DFT results

Compound & Space group & Case & Method & Remark & Result \\
\hline
W$_{2}$Ta$_{3}$TiN$_{6}$ & P3m1, no. 156 & $\mathrm{P_{N}}$ (site 4 of 6), 5.56% P doping & v2-sregTM & - & density of states within about 0.4 eV of the Fermi energy 0.350 states/eV per atom; electron spin polarization in an energy window around E$_{F}$ -9.18 %; total spin magnetic moment of the cell 1.325 μB; largest single-site spin moment (m$_{max}$) 0.275 μB \\
MoCr$_{6}$V$_{5}$Ge$_{4}$ & C2, no. 5 & - & HSE06 hybrid DFT & - & density of states within about 0.4 eV of the Fermi energy 0.413 states/eV per atom \\
Pb$_{6}$SSe$_{2}$Te$_{3}$ & P3m1, no. 156 & $\mathrm{v_{Pb}}^{0}$ (site 4 of 6), pure-element reservoirs, 36-atom supercell & r2SCAN+rVV10+SOC & doubtful: it includes the strain energy of another functional's geometry & formation energy 2.0 eV \\
Cs2Li2TiO4 & P-1 & neutral Li vacancy (4-fold site), 36-atom cell, from the pure elements & HSE06 hybrid DFT & doubtful: it includes the strain energy of another functional's geometry & formation energy 4.9 eV \\
SiN$_{2}$ & Pa$\bar{3}$, no. 205 & $\mathrm{Sn_{Si}}$, 1 in every 16 substituted & HSE06 hybrid DFT & - & computed widest DOS gap near the Fermi level E$_{F}$ 6.335 eV; computed energy gap between occupied and unoccupied states 6.335 eV \\
BaLa3 & R-3m & (11-20) surface, 11.2 Å film & r2SCAN+SOC & doubtful: it includes the strain energy of another functional's geometry & surface energy σ 0.6 J/m2 \\
Al$_{12}$NiCu & R$\bar{3}$, no. 148 & - & HSE06 hybrid DFT & - & density of states within about 0.4 eV of the Fermi energy 0.311 states/eV per atom \\
Ag3AsO4 & P-43n & Ti substituting for As, 1 in 4 & r2SCAN+SOC & - & ΔE$_{sub}$ -3.9 eV \\